PrAuIn (space group P-62m) by r2SCAN -> incompressibility 83 GPa